compound & symmetry & system & theory & remark & result & experimental value \\
\hline
HfTaAs & Pnma & - & G₀W₀@r²SCAN & - & G0W0 quasiparticle lifetime of electrons 2 eV above the Fermi level 10.7 fs; λ$_{IMFP}$ of electrons at an energy of 2 eV (G0W0) 4.2 nm; λ$_{IMFP}$ of electrons at an energy of 5 eV (G0W0) 0.6 nm; G0W0 hole lifetime at 2 eV 11.2 fs; G0W0 hole inelastic mean free path at 2 eV 2.2 nm & - \\
NiSn & P6/mmm & - & r²SCAN, with independent particles & - & imaginary refractive index k of the film at 248 nm 2.62; film refractive index at 248 nm 1.92 & - \\
Zr$_2$CuSi$_4$(171) & Cmcm & - & DFT-r2SCAN & - & E$_{vac}$ − E$_F$ 4.34 eV & - \\
CaRhAs$_2$(111) & Cmcm & - & r²SCAN+rVV10 & - & surface energy σ 0.99 J/m² & - \\
NiIr$_2$(011) & Immm & no spin & DFT-r2SCAN & - & E$_{vac}$ − E$_F$ 5.02 eV & - \\
NaTl$_2$MoF$_6$ & Fm$\bar{3}$m & - & r²SCAN+U & - & shear modulus of elasticity 23 GPa; Young modulus 59 GPa & - \\
ordered CdTe$_{0.75}$Se$_{0.25}$ & Pmm2 & - & strained cells' levels (r²SCAN, without spin-orbit coupling) & - & deformation potential constant E$_1$ for electrons 4.6 eV & - \\
YGe$_{64}$ & P$\bar{4}$3m & - & DFT-r2SCAN & - & shear modulus of elasticity 34 GPa; Young modulus 86 GPa & - \\
Ba$_3$Ag$_2$Au$_3$ & Cmcm & - & r²SCAN+rVV10 & - & mean atomic volume 28.5 Å^3/atom & - \\
NiMnP2O7 & C2 & (31-1) surface & r²SCAN+U & - & surface energy σ 0.87 J/m² & - \\
RhPd3Bi8 & P2/m & - & r²SCAN+rVV10 & - & D$_{calc}$ 11.20 g/cm^3; energy above the convex hull of competing phases 18 meV/atom; cohesive energy (E$_{coh}$) 3.50 eV per atom; DOS at the Fermi level 0.42 per eV per atom & - \\
chalcopyrite cadmium silicon arsenide & I$\bar{4}$2d & - & DFT-HSE06 & - & computed minimum vertical gap between the valence and conduction bands 1.44 eV; bandgap calculated with spin–orbit coupling (SOC) 1.39 eV & band gap = 1.55 eV (chalcopyrite, 298 K, direct), band gap = 1.55 eV (chalcopyrite) \\
HgZnSeS(11$\bar{2}$0) & R3m & - & r²SCAN+rVV10 & - & ionization energy 5.88 eV & - \\
NaZnAl & Pnma & - & r²SCAN, intrinsic part, bands filled at 300 K & - & intrinsic spin Hall conductivity calculated with r²SCAN 65 ħ/e S/cm; r²SCAN intrinsic SHC for a spin current polarized along its flow direction 50 ħ/e S/cm & - \\
Gd$_3$CuO$_6$ & P$\bar{1}$ & temperature: 300 & Boltzmann equation in r²SCAN+U & - & average frequency-normalised phonon broadening at room temperature from r2SCAN+U Boltzmann transport calculations 2.65 %; off-diagonal share of the phonon thermal conductivity at room temperature in an r2SCAN+U BTE calculation 12.81 % & - \\
orthorhombic tin selenide & Pnma & - & r²SCAN+rVV10 & - & D$_{calc}$ 6.04 g/cm^3; energy above the convex hull of competing phases -91 meV/atom; cohesive energy (E$_{coh}$) 3.56 eV per atom & density = 6.18 g/cm³ (theoretical (fully dense) density), cohesive energy = 619 kJ/mol (heats of formation) \\
ilmenite-type ZnGeO3 & R-3 & - & Boltzmann equation in the hybrid HSE06 & - & fractional contribution of the wave-like channel to κ$_{ph}$ at room temperature (BTE, HSE06 force constants) 4.26 %; max-to-min anisotropy ratio of the phonon thermal conductivity at room temperature from HSE06 BTE calculations 1.59; smallest principal value of the HSE06 BTE lattice thermal conductivity tensor at room temperature 6.38 W/m·K; mode-averaged phonon linewidth normalized by frequency at room temperature with the HSE06 hybrid functional 1.9 %; Tr(κ$_{ph}$)/3 at room temperature at the HSE06 level 8.91 W/m·K & - \\
Y$_2$ZrN$_3$ & P$\bar{3}$m1 & - & DFT-PBEsol & - & magnetic moment 0.00 μ_B/atom & - \\
Ba$_2$CrTaO$_6$ & P6$_3$/mmc & - & r²SCAN+U & - & mean atomic volume 13.5 Å^3/atom & - \\
Bi$_2$Te$_2$O$_5$(TeO$_3$)$_2$ & P2$_1$/c & - & DFT-HSE06 & - & enthalpy of formation -1.03 eV per atom & - \\
Ti$_4$CoAg & P4/mmm & - & DFT-r2SCAN & - & mean atomic volume 15.8 Å^3/atom & - \\
TaCo$_2$B$_2$ & I4/mmm & - & DFT-r2SCAN & - & magnetic moment 0.00 μ_B/atom & - \\
Sc$_2$GaV$_2$O$_8$ & C2/m & - & DFT-r2SCAN & the magnetic order is undecided & highest magnetic moment on any atom 1.09 Bohr magnetons; magnetisation μ$_{0M}$ 0.25 T & - \\
CaRhAl(100) & Pbcm & - & DFT-r2SCAN & - & surface energy σ 0.76 J/m² & - \\